Simulation summary

Pm-3m PbTiO3(100)/Cmcm InBr(010) heterojunction
functional: r2SCAN+rVV10 with HSE06 band edges
valence band offset (film relative to the substrate): -1.89 eV
conduction band offset (film relative to the substrate): -0.492 eV

Pm-3m TmMg(100)/Pnma La2TiO5(010) interface
functional: r2SCAN+rVV10 with HSE06 band edges
remark: this method failed a lab check: a barrier's change between two metals on one substrate; 4f levels left out
Schottky barrier Φn: 0.573 eV
Schottky barrier Φp: 4.52 eV

film of Cc Cu2SiSe3(010) on Pnnm CaBr2(010)
functional: r2SCAN+rVV10
ideal work of separation (W_sep): 0.218 J m⁻²
minimum distance across the interface d_min: 2.33 Å
interface dipole potential step ΔV: -0.0569 eV

film of P-3m1 Ta2C(0001) on I4/mmm Sr3Ti2O7(001)
functional: r2SCAN+rVV10
minimum distance across the interface d_min: 1.99 Å
interface dipole potential step ΔV: 3.81 eV